Computed values

crystal; space group; functional; result
Sn2AgMgSr; I-4m2, #119; SevenNet-l3i5 (machine-learned potential); lowest optical-branch frequency at the BZ center (negative for an imaginary mode) 16.62 1/cm
TaGe; I41md, #109; DFT-PBEsol; "N(E) within ~0.2 eV of EF 0.864 states/eV per atom; average electron speed at the Fermi level 2.308 10⁵ m/s"